Calculated properties

[r2SCAN meta-GGA] RbCsAg4P2 in I-4m2, #119: electron effective mass m* = 0.27 m₀
[r2SCAN meta-GGA] Cs3KS2 in P-4m2, #115: electron effective mass m* = 0.37 m₀
[r2SCAN meta-GGA] Mg3BeH4F4 in C2: electron effective mass m* = 0.95 m₀
[r2SCAN meta-GGA] BaGa2SiN4 in I-42m, #121: electron effective mass m* = 0.17 m₀
[DFT (PBEsol)] scandium orthoaluminate (ScAlO3) in R-3c, #167: electron effective mass m* = 2.07 m₀
[r2SCAN+D4] zinc indium selenide (ZnIn2Se4) in P-42m, #111: electron effective mass m* = 0.15 m₀
[TASK] Sc2ZnSnN4 in Pm, #6: electron effective mass m* = 0.24 m₀
[HISS] Rb3LuBr4Cl2 in P-1, #2: electron effective mass m* = 0.40 m₀
[optPBE-vdW] KAuICl in R3m, #160 (remark: doubtful: it relaxed to a cell whose proportions differ from the given one's by over 8%): electron effective mass m* = 0.54 m₀
[DFT (PBEsol)] MgTl2SiS4 in I-42m, #121: electron effective mass m* = 0.29 m₀
[mBEEF] CaMg5P4 in P-3m1: electron effective mass m* = 0.48 m₀
[r2SCAN+rVV10] Ga6N5P in P31m, #157: electron effective mass m* = 0.17 m₀